Computed values

harmonic transition-state theory on rev-vdW-DF2 predicts that the reaction Ir(EtCp)(cod)* → Ir(cyclo[C(CHCH3)CHCHCHCH])(cod)* + H* on Ir(111) precovered with 5.6 CO per nm² (1.61 nm² cell, cod: 1,5-cyclooctadiene) (remark: this method missed its lab check on clean surfaces' barriers; the barrier may be too high, as the path starts above the reactants' lowest state; only an estimate, as no saddle converged; may be too fast, as any rise to the separated fragments isn't counted) has a log10 of the forward rate constant in s⁻¹ at 200 °C of 2.9, a log10 of the forward rate constant in s⁻¹ at 300 °C of 4.7 and a log10 of the forward rate constant in s⁻¹ at 400 °C of 5.9.
harmonic transition-state theory on RPBE//rev-vdW-DF2 gives the reaction CHCHN* → C2H2* + N* on Al-terminated NiAl(100) (remark: a much lower path may exist) a log10 of the forward rate constant in s⁻¹ at 200 °C of -6.4, a log10 of the forward rate constant in s⁻¹ at 300 °C of -3.0, a log10 of the forward rate constant in s⁻¹ at 400 °C of -0.6 and a log10 of the reverse rate constant in s⁻¹ at 300 °C, per site at unit coverages of -5.1.
harmonic transition-state theory on optB88-vdW//rev-vdW-DF2 gives the reaction AlH(CH3)2* → Al(CH3)2* + H* on Al/Ir-terminated IrAl(110) precovered with 7.8 CH3 per nm² (1.02 nm² cell) (remark: the same calculation in rev-vdW-DF2 missed its lab check on clean surfaces' barriers; an adsorbed state may be short-lived; the surface itself rearranges; the layer rearranges into a higher form than its reference, and a lower one may exist) a log10 of the forward rate constant in s⁻¹ at 200 °C of -1.0, a log10 of the forward rate constant in s⁻¹ at 300 °C of 1.1, a log10 of the forward rate constant in s⁻¹ at 400 °C of 2.5 and a log10 of the reverse rate constant in s⁻¹ at 300 °C, per site at unit coverages of 1.1.
harmonic transition-state theory on RPBE//rev-vdW-DF2 gives Rh(cyclo-C(CHCH3)CHCHCHCH)* → Rh* + cyclo-C(CHCH3)CHCHCHCH* on Rh(211) (remark: an adsorbate's ring lies on the surface, and has nearly left its metal; close to its periodic image, so may depend on the cell's size) a log10 of the forward rate constant in s⁻¹ at 200 °C of 7.5, a log10 of the forward rate constant in s⁻¹ at 300 °C of 8.5 and a log10 of the forward rate constant in s⁻¹ at 400 °C of 9.1.
harmonic transition-state theory on rev-vdW-DF2 gives SiI2(ads) → SiI(ads) + I(ads) on tetragonal MoSi2(110) (Mo/Si termination) (remark: this method missed its lab check on barriers; the saddle has no imaginary mode on a rigid slab) a log10 of the forward rate constant in s⁻¹ at 200 °C of 12.2, a log10 of the forward rate constant in s⁻¹ at 300 °C of 12.2, a log10 of the forward rate constant in s⁻¹ at 400 °C of 12.2, a log10 of the reverse rate constant in s⁻¹ at 300 °C, per site at unit coverages of 10.4 and a log₁₀ of the surface reaction probability per collision from the gas phase at 300 °C of 0.0.
harmonic transition-state theory on RPBE//rev-vdW-DF2 gives the dissociation of adsorbed CH3CH2I into adsorbed C2H5 and I on Mo(110) with 1.7 preadsorbed ethylbenzene molecules per nm² (1.75 nm² cell, PhEt: ethylbenzene) (remark: a structure isn't fully relaxed; the search may have missed a lower arrangement of the layer) a log10 of the forward rate constant in s⁻¹ at 200 °C of 8.5, a log10 of the forward rate constant in s⁻¹ at 300 °C of 9.3, a log10 of the forward rate constant in s⁻¹ at 400 °C of 9.9 and a log10 of the reverse rate constant in s⁻¹ at 300 °C, per site at unit coverages of -4.6.
harmonic transition-state theory on optB88-vdW//rev-vdW-DF2 predicts that the reaction MoP* → Mo* + P* on Mo/N-terminated β-Mo2N(001) (remark: the same calculation in rev-vdW-DF2 missed its lab check on barriers) has a log10 of the forward rate constant in s⁻¹ at 200 °C of 7.5, a log10 of the forward rate constant in s⁻¹ at 300 °C of 8.4, a log10 of the forward rate constant in s⁻¹ at 400 °C of 9.1 and a log10 of the reverse rate constant in s⁻¹ at 300 °C, per site at unit coverages of 8.2.
harmonic transition-state theory on rev-vdW-DF2 gives the reaction Si2Cl6* → SiCl2SiCl3* + Cl* on Si-terminated IrSi(011) (axes b < a < c) precovered with 19.1 Ir per nm² (supercell area of 1.57 nm²) (remark: this method missed its lab check on clean surfaces' barriers; the surface itself rearranges; the saddle is mainly another motion than the bond's breaking; may be too fast, as any rise to the separated fragments isn't counted) a log10 of the forward rate constant in s⁻¹ at 200 °C of 10.8, a log10 of the forward rate constant in s⁻¹ at 300 °C of 11.0, a log10 of the forward rate constant in s⁻¹ at 400 °C of 11.2 and a log₁₀ of the surface reaction probability per collision from the gas phase at 300 °C of -0.1.